[HSE06] LuTlS2 (space group R-3m): calculated band gap = 1.72 eV
[r2SCAN] AlCaLi (space group Imma): formation energy = -0.19 eV per atom